We ran WC on P incorporated on the S sublattice (PS) (next to 3 Be and 1 Zn) in BeZnS2 in P3m1, trigonal (under -3% of biaxial strain in the (0001) plane, 1 in 18) (remark: doubtful: it includes the strain energy of another functional's geometry) and found that its substitution energy is 2.77 eV. We ran PET-MAD-S 1.6 (machine-learned potential) on As incorporated on the S sublattice (AsS) (site 1 of 4) in NbMoS4 in Cm, monoclinic (1 in 24) (remark: doubtful: it includes the strain energy of another functional's geometry) and found that its substitution energy is 1.74 eV.